DFT results

[DFT (r2SCAN)] wurtzite AlN, W_Al center, charge state +3: mean Bader charge per atom for 4 N atoms lying 1.9 Å from the defect center = -1.89 e, QTAIM charge of a single N atom 3.0 Å away from the defect centre = -2.38 e, mean Bader charge per atom for 3 Al atoms lying 3.1 Å from the defect center = 2.40 e, mean Bader charge per atom for 7 Al atoms lying 3.2 Å from the defect center = 2.40 e
[harmonic transition-state theory on rev-vdW-DF2] RuF2* + H* -> RuF* + HF* on Ru (0001) (remark: this method missed its lab check on barriers; a lower path, on which other bonds change too, may exist; a lower minimum than the products' lies just after the saddle): lg(k_rev/s⁻¹) at 300 °C, site-normalised, unit coverages = 6.8
[CCSD(T)//ωB97X-D3(BJ)] the gas-phase dissociative electron attachment e⁻ + SbFCl → SbF + Cl⁻ (remark: not checked against measurements): thermochemical threshold at 0 K = -0.27 eV
[one-shot HSE06 on r2SCAN+rVV10 orbitals and geometries] unsupported (110) nanosheet comprising 8 cationic layers of orthorhombic Pca21-ZrO2, c-axis polarization, substitution of 2 F for one O on both sides of the slab (3 per side, cell area 37 Å²) (remark: not checked against measurements; it may have no barrier to the lower form; only metastable): surface formation energy (mean of both faces, relative to the crystal and free HF and H2O at 0 K) = -0.8 J/m^2, E − E_ref (ref.: bulk monoclinic P21/c with isolated HF and H2O at 0 K) = -174.2 meV per cation, total-energy change per oxygen atom of the bare film replaced by 2 F, with uptake of HF and release of H2O (exothermic if negative) = -1.815 eV, IE shift vs. bare film (from bulk E_v, avg. of both faces) = 3.47 eV